First-principles data

We ran DFT (PBEsol) on AgCuHgSnS4 (I-4) (ε_biax = +1% in the (100) plane) (remark: without LO-TO splitting) and found that its highest Γ-point phonon frequency is 327 cm⁻¹.
We ran MS0 on TiPTe (Immm) (constrained to the TiPSe lattice) and found that its electronic density of states near the Fermi level (within about 0.2 eV) is 0.097 states/eV per atom.
When InAl3SbAs3 (P3m1) (+1.5% biaxial strain in the (10-10) plane) is calculated with optB88-vdW, the cell volume per atom is 27 Å³/atom.
We ran r2SCAN meta-GGA on Co6ZnGaGe4 (P6/mmm) (remark: doubtful) and found that its formation energy per atom is -0.1 eV/atom.
When FeRh3Al2 (P4/mmm) (-3% uniaxial deformation along [100]) is calculated with HSE06 hybrid DFT, the cell volume per atom is 13 Å³/atom.
We ran HSE03 on stannite Cu2HgGeTe4 (I-42m) and found that its calculated smallest direct gap is 0.223 eV.
When LaMoGeN (P4/nmm) is calculated with TM, the cell volume per atom is 17 Å³/atom.
We ran r2SCAN meta-GGA on InGa2N3 (Imm2) (ε_biax = +2% in the (100) plane) and found that its E(ε) − E(0) is 11.28 meV per atom and its half-trace of the in-plane stress tensor (compression negative) is 7.112 GPa.